DFT results

Formula & Space group & Theory & Result \\
\hline
S6TiTl2Y2 & C2/m, #12 & r2SCAN+rVV10 & average Bader volume per Tl atom 30.1 Å^3; average Bader volume per Y atom 14.2 Å^3; average Bader volume per Ti atom 9.2 Å^3; average Bader volume per S atom 29.6 Å^3 \\
ThCo5 & P6/mmm & r²SCAN & average Bader volume per Th atom 20.3 Å^3; average Bader volume per Co atom 12.9 Å^3 \\
MgPtSm & P-62m, #189 & r²SCAN & average Bader volume per Sm atom 19.8 Å^3; average Bader volume per Mg atom 7.3 Å^3; average Bader volume per Pt atom 38.7 Å^3 \\
InSr2Zn2 & C2/c, #15 & r²SCAN & average Bader volume per Sr atom 21.9 Å^3; average Bader volume per Zn atom 28.1 Å^3; average Bader volume per In atom 38.0 Å^3 \\
AmBaHfO6Sr & P-1, #2 & r²SCAN & average Bader volume per Ba atom 22.5 Å^3; average Bader volume per Sr atom 17.4 Å^3; average Bader volume per Am atom 15.4 Å^3; average Bader volume per Hf atom 9.9 Å^3; average Bader volume per O atom 14.4 Å^3 \\
C20H14ClFeNO2 & P-1 & r2SCAN+rVV10 & average Bader volume per N atom 11.9 Å^3; average Bader volume per H atom 6.2 Å^3; average Bader volume per Fe atom 10.4 Å^3; average Bader volume per C atom 9.9 Å^3; average Bader volume per O atom 18.2 Å^3; average Bader volume per Cl atom 32.7 Å^3 \\
C2InV4Zn & P-6m2, #187 & r²SCAN & average Bader volume per V atom 9.9 Å^3; average Bader volume per Zn atom 17.8 Å^3; average Bader volume per In atom 21.1 Å^3; average Bader volume per C atom 10.9 Å^3 \\
YPdPtAl & P-6m2 & r²SCAN & average Bader volume per Y atom 14.7 Å^3; average Bader volume per Pd atom 23.5 Å^3; average Bader volume per Pt atom 28.0 Å^3; average Bader volume per Al atom 8.6 Å^3 \\
TiNbAlC & P-6m2 & r²SCAN & average Bader volume per Ti atom 10.0 Å^3; average Bader volume per Nb atom 14.5 Å^3; average Bader volume per Al atom 20.2 Å^3; average Bader volume per C atom 11.9 Å^3 \\
CaNpO6Sc & P-31c, #163 & r²SCAN & average Bader volume per Ca atom 12.6 Å^3; average Bader volume per Sc atom 8.5 Å^3; average Bader volume per Np atom 13.3 Å^3; average Bader volume per O atom 15.4 Å^3 \\
CaYPt2 & P4/mmm & r²SCAN & average Bader volume per Ca atom 13.1 Å^3; average Bader volume per Y atom 13.9 Å^3; average Bader volume per Pt atom 28.8 Å^3 \\
CSbV2 & R-3m, #166 & r²SCAN & average Bader volume per V atom 9.6 Å^3; average Bader volume per C atom 11.9 Å^3; average Bader volume per Sb atom 24.0 Å^3 \\
BaGaNiZn2 & P4/mmm, #123 & r²SCAN & average Bader volume per Ba atom 26.5 Å^3; average Bader volume per Ni atom 16.1 Å^3; average Bader volume per Zn atom 20.1 Å^3; average Bader volume per Ga atom 21.9 Å^3 \\
Ra2V3HP6O22 & P-1 & r2SCAN+U & average Bader volume per Ra atom 28.8 Å^3; average Bader volume per V atom 7.9 Å^3; average Bader volume per H atom 1.0 Å^3; average Bader volume per P atom 2.8 Å^3; average Bader volume per O atom 15.6 Å^3 \\
CaCuSi2 & Cmcm, #63 & r²SCAN & average Bader volume per Ca atom 13.1 Å^3; average Bader volume per Cu atom 15.7 Å^3; average Bader volume per Si atom 20.5 Å^3 \\
AgF6LiPd2 & R3, #146 & r²SCAN & average Bader volume per Li atom 3.3 Å^3; average Bader volume per Ag atom 18.9 Å^3; average Bader volume per Pd atom 14.5 Å^3; average Bader volume per F atom 13.5 Å^3 \\